First-principles data

Crystal  Case  Theory  Remark  Result
amorphous SiO2 with 4.1 F per nm²  etch step (*O)2SiF2 + NF3(g) → (*O)SiF3 + *ONF2 (NF3 breaking the Si-O back bond), at the Si that starts bonded to F at 1.56, F at 1.58, O at 1.60 and O at 1.61 Å, whose 1.61 Å bond breaks, 1.45 nm² cell  RPBE//r²SCAN+rVV10  r2SCAN+rVV10 missed its lab check on barriers; a lower path may exist; one patch of a glass that a learned potential made; one site of one small amorphous model; the surface is metastable, as it has a lower form  activation energy from the adsorbed state 1.90 eV; saddle-point energy relative to the separated-reactant asymptote 2.17 eV; backward barrier 1.96 eV; overall energy barrier (largest rise from any state to a later one) 2.17 eV
β-gallium(III) oxide  P_O center, O site type: 3 × Ga at mean 1.91 Å, spin polarization 1 μB at q = +2 and 0 μB at q = +1, metastable minimum used for q = +1  HSE06  one charge is never the lowest (negative U)  ΔQ (+2/+1) 3.01 amu^½ Å; largest shift in atomic position between the relaxed +2 and +1 charge states 0.19 Å
the aqueous oxidation of the Si-H bond of Si(SiH3)3-H (a cluster model of silicon) by H2O2  2 further explicit waters, etchant at 1 mol/L, multistep oxidation  r²SCAN-D4/SMD//B3LYP-D4  this method missed its lab check  ΔG of the reactant complex vs. separated reactants (25 °C) 26.8 kJ mol⁻¹; ΔG_TS1 relative to the sum of the isolated reactants (Si–O bond making, T = 25 °C) 118.7 kJ mol⁻¹; Gibbs free energy of the intermediate (adduct) relative to the separated reactants at 25 °C 107.3 kJ mol⁻¹; relative Gibbs energy of TS2 at 25 °C (forming H–O, breaking Si–H and O–O, separated reactants = 0) 104.4 kJ mol⁻¹; Gibbs free energy of the product complex relative to the separated reactants at 25 °C -381.4 kJ mol⁻¹
amorphous In-Ga-Zn oxide (In:Ga:Zn = 1:3:2)  Ga atom (bonded to 4 O; 3.69 Å from the defect) at interstitial H (charge -1; as H on metal; nearest metals Zn at 1.8 Å, In at 2.0 Å, Zn at 2.0 Å, Ga at 3.1 Å and Zn at 3.6 Å)  LAK on r²SCAN geometries  such values missed their lab check; a learned potential made the glass; usually not the lowest form at this charge; includes a lasting rearrangement of the glass  ⁷¹Ga quadrupole coupling C_Q (eQV_zz/h) 13.5 MHz
H abstraction step Mo(N(CH3)2)4* → Mo(CH3NCH2)(N(CH3)2)3* + H* on molybdenum(110) at a CO precoverage of 9.1 nm⁻²  1.75 nm² surface supercell  harmonic transition-state theory on RPBE//rev-vdW-DF2  may be too fast, as any rise to the separated fragments isn't counted  lg(k_fwd/s⁻¹) at 200 °C 8.7; lg(k_fwd/s⁻¹) at 300 °C 9.5; lg(k_fwd/s⁻¹) at 400 °C 10.1
gas-phase silylation Rh(acac)(cod) + SiHCl3 → Rh(SiCl3)(cod) + Hacac  Hacac: acetylacetone (enol), acac: acetylacetonate, cod: 1,5-cyclooctadiene  ωB97X-D3(BJ)  -  ΔSTS (298 K, 1 bar, singlet, step 2 of 2, vs. separated reactants) -163.6 J/(mol K); zero-point part of the activation enthalpy with respect to the separated reactants in step 2 of the 2-step singlet mechanism -4.3 kJ mol⁻¹
palladium at the [1-10] tilt Σ11 (332) symmetric coincidence-site-lattice grain boundary in FCC Cu  solute swapped for a Cu atom 0.7 Å from the plane of the boundary, one per 1.20 nm² of boundary area  r²SCAN  this method missed its lab check  dopant or impurity segregation energy, bulk Cu substitutional site as zero (negative if trapped) -0.10 eV
elementary step *SiH3CH3 → *SiH2CH3 + *H on Si-terminated C54-TiSi2(111) in the presence of 10.3 preadsorbed CH3 per nm²  1.36 nm² surface supercell  harmonic transition-state theory on r²SCAN+rVV10//rev-vdW-DF2  the same calculation in rev-vdW-DF2 missed its lab check on clean surfaces' barriers; the layer has a lower arrangement that the search missed; the barrier may be too high, as the path starts above the reactants' lowest state; the surface itself rearranges; counts from the reactant's rearranged layer; may include a further rebuilding of the surface  log10(reaction probability per collision from the gas) at 300 °C, site blocking by the layer ignored -22.4
W-on-Ru substitutional defect at a CsCl-type RuAl Σ5 (210)[001] symmetric tilt CSL boundary  solute coverage of 2.51 nm⁻²  LAK + Landauer transport  the same calculation in r2SCAN missed its lab check on pure metals' clean boundaries; the solute changed the boundary's structure; may not be converged  change in specific resistance relative to the clean grain boundary 1.39 fΩ m²; Sharvin-corrected specific resistance 3.33 fΩ m²; mean probability of electron backscattering at the interface 81.6 %; Landauer–Büttiker conductance per unit area 0.2447 ×10¹⁵ S/m²
Ru(PF3)2* → Ru(PF3)* + PF3* on the (110) face of CsCl-type RuSi, Ru/Si-terminated, with an Si precoverage of 14.4 per nm²  0.97 nm² surface supercell  r²SCAN+rVV10//rev-vdW-DF2  this method puts whole depositions too far uphill; the surface itself rearranges; the layer rearranges into a higher form than its reference, and a lower one may exist; an adsorbed state may be short-lived  reaction energy at infinite separation of the adsorbed species 0.47 eV
reaction TiCpCl3* → TiCl3* + (Cp)* on Al-terminated Al3Ti(110) precovered with 2.9 CH3CH(CH2)CH3 per nm²  1.4 nm² surface supercell  harmonic transition-state theory on RPBE//rev-vdW-DF2  the barrier may be too high, as the path starts above the reactants' lowest state; the layer rearranges into a higher form than its reference, and a lower one may exist; the search may have missed a lower arrangement of the layer; may be too fast, as any rise to the separated fragments isn't counted  log10(reaction probability per collision from the gas) at 300 °C, site blocking by the layer ignored -33.4
the aqueous cleavage of the Ti-O bond of TiF3-OTi(OH)3 (a cluster model of TiO2) by water  3 further explicit waters, in pure water, hydrolysis  ωB97M-V/C-PCM//B3LYP-D4  this method missed its lab check; the metal has fewer neighbors than in many solids, so may react far more easily than its film; the metal may hold too few waters; ωB97M-V's barriers on metals are below measured ones; forms with a further bridge, which can be much lower, were left out  Gibbs energy of activation at 25 °C taken as the largest increase from the reactants or any preceding minimum 53.2 kJ mol⁻¹; log10 k (Eyring, per bond, k in s⁻¹, 25 °C, pure water) 3.5
amorphous In-Ga-Zn-O (In:Ga:Zn = 4:2:3)  In atom (neighbours O at 2.07, 2.08, 2.08, 2.23 and 2.38 Å; nearest metal In at 2.97 Å; 6.09 Å from the defect) at an O vacancy holding one H (charge 0; as H on metal; the missing O was bonded to 2 In and 1 Zn; nearest metals Zn at 1.8 Å, In at 1.8 Å, In at 3.3 Å, Ga at 3.5 Å and In at 3.5 Å)  r²SCAN  a learned potential made the glass; it may ionize in a larger cell; this form is never the stable one in HSE06  s-projected atomic spin population (PAW sphere) 0.003 electrons; α minus β p-electron population in the atom's PAW sphere -0.001 electrons; d contribution to the atomic spin moment inside the PAW sphere 0.001 electrons
β-Si3N4(0001) surface with 6.0 F atoms and 6.0 NH groups per nm²  etch step (*N)2SiF2 + HF(g) + H2O(g) → (*N)SiF3 + *NH + H2O(g) (HF breaking the Si-N back bond, with H2O as the proton's relay; once the site has reacted with 1 HF; the site also has a dative bond to *NH2), 1.50 nm² supercell  r²SCAN+rVV10  so low a frequency is only rough  TS imaginary frequency (lower bound) 174 1/cm
amorphous Ga-Zn-O with Ga:Zn = 1:2  Ga atom (bonded to 5 O at 1.86 to 2.04 Å), melt-quench model no. 6, without defects  LAK on r²SCAN geometries  such values missed their lab check; a learned potential made the glass; the sign means little, as η is near 1  ⁷¹Ga quadrupole coupling C_Q (eQV_zz/h) -8.3 MHz
CH3CCH* → CH2CCH* + H*, Al/Cu-terminated η2-CuAl(001), axes b < c < a  -  r²SCAN+rVV10//rev-vdW-DF2  the same calculation in rev-vdW-DF2 missed its lab check; the barrier may be too low, as DFT didn't follow the whole path  activation energy (Ea) relative to the adsorbed reactant state 1.32 eV; TS energy vs. gas-phase reactant -0.61 eV